Simulation summary

Sr2ZnGe2O7 [P-421m] / r²SCAN / magnetization M 0.0 μ_B/atom
LaSCl [R-3m] / r2SCAN+rVV10 / magnetization M 0.0 μ_B/atom
Li3(SO4)I [P63mc] / r²SCAN / magnetization M 0.0 μ_B/atom
Ga2Se4Sr [Cccm] / HSE06+D3 / magnetization M 0.0 μ_B/atom